Simulation summary

Crystal  Case  Functional  Remark  Result
clean ruthenium (0001) surface  reaction [C4H9S]* + SiH(NMe2)3 → NMe2* + [C4H9S]SiH(NMe2)2 (SiH(NMe2)3 = tris(dimethylamino)silane) at a full inhibitor layer of butanethiol (bound by BuSH → C4H9S* + ½ H2; 5.7 per nm²), 1.57 nm² surface unit cell  optB88-vdW//r2SCAN+rVV10  not checked against measurements; from a constrained structure, not a true saddle  transition-state energy (relative to the separated reactants) 5.85 eV; activation barrier (from the adsorbed state) 6.57 eV
clean copper (111) surface  reaction [C4H9S]* + AlH3(NMe3) → H* + [C4H9S]AlH2(NMe3) (AlH3(NMe3) = trihydrido(trimethylamine)aluminium) at a full inhibitor layer of butanethiol (bound by BuSH → C4H9S* + ½ H2; 6.1 per nm²), less one molecule per cell,, 1.48 nm² surface unit cell  rev-vdW-DF2//r2SCAN+rVV10  not checked against measurements; the top may be a constrained point on the way into the layer  transition-state energy (relative to the separated reactants) 0.09 eV
amorphous HfO2 with 6.7×10¹⁴ OH/cm²  reaction O-[C3H9Si]* + InCp → O-In* + [C3H9Si]C5H5 (InCp = (cyclopentadienyl)indium) at a full inhibitor layer of (dimethylamino)trimethylsilane (bound by SiMe3(NMe2) + H* → SiC3H9* + C2H7N; 2.5 per nm²), less one molecule per cell,, 1.19 nm² surface unit cell  rev-vdW-DF2//r2SCAN+rVV10  not checked against measurements; one patch of a glass that a learned potential made  transition-state energy (relative to the separated reactants) 1.96 eV; activation barrier (from the adsorbed state) 2.57 eV; reaction energy (from the separated reactants to the adsorbed products) 0.96 eV; reaction energy (from the separated reactants to the separated products) 1.42 eV
clean TiN(100) surface  reaction [C5HF6O2]* + Mo(CO)6 → [C5HF6O2]Mo(CO)5* + CO at a full inhibitor layer of hexafluoroacetylacetone (enol) (bound by Hhfac → C5HO2F6* + ½ H2; 2.8 per nm²), less one molecule per cell,, 1.78 nm² surface unit cell  rev-vdW-DF2//r2SCAN+rVV10  not checked against measurements; from a constrained structure, not a true saddle; its electronic state is in doubt  transition-state energy (relative to the separated reactants) 2.84 eV; activation barrier (from the adsorbed state) 2.95 eV
clean molybdenum (110) surface  reaction CoCp(CO)2 → C7H4CoO2* + H* (by C-H scission; CoCp(CO)2 = dicarbonyl(cyclopentadienyl)cobalt), 1.12 nm² surface unit cell  r2SCAN+rVV10  this method missed its lab check on barriers  transition-state energy (relative to the separated reactants) -4.05 eV
amorphous SiO2 with 4.1×10¹⁴ OH/cm²  reaction Ru(tmm)(CO)3 → Ru(tmm)(CO)2* + CO (Ru(tmm)(CO)3 = tricarbonyl(trimethylenemethane)ruthenium) at a full inhibitor layer of (dimethylamino)dimethyl(octyl)silane (bound by SiMe2(nOct)(NMe2) + H* → SiC10H23* + C2H7N; 2.8 per nm²), less one molecule per cell,, 1.45 nm² surface unit cell  rev-vdW-DF2//r2SCAN+rVV10  not checked against measurements; an unconfirmed saddle; one patch of a glass that a learned potential made; the reference layer relaxed to a lower form; the slab has a lower form  transition-state energy (relative to the separated reactants) 1.30 eV; activation barrier (from the adsorbed state) 1.92 eV; shift of the transition-state energy by the inhibitor (inhibited less uninhibited surface, each at its best site) 0.21 eV
clean tungsten (110) surface  reaction Mo(cht)(CO)3 → C10H7MoO3* + H* (by C-H scission; Mo(cht)(CO)3 = tricarbonyl(cycloheptatriene)molybdenum) at a full inhibitor layer of butanal (bound by butanal → C4H7O* + ½ H2; 4.0 per nm²), 1.48 nm² surface unit cell  r2SCAN+rVV10  not checked against measurements  transition-state energy (relative to the separated reactants) 2.23 eV; activation barrier (from the adsorbed state) 2.81 eV; shift of the transition-state energy by the inhibitor (inhibited less uninhibited surface, each at its best site) 8.35 eV
clean, unfunctionalized surface of amorphous Al2O3  reaction Mo(PhEt)2 → Mo(PhEt)* + PhEt (Mo(PhEt)2 = bis(ethylbenzene)molybdenum), 1.11 nm² surface unit cell  rev-vdW-DF2//r2SCAN+rVV10  r2SCAN+rVV10 missed its lab check on barriers; a lower path may exist; from a constrained structure, not a true saddle; one patch of a glass that a learned potential made  transition-state energy (relative to the separated reactants) -0.31 eV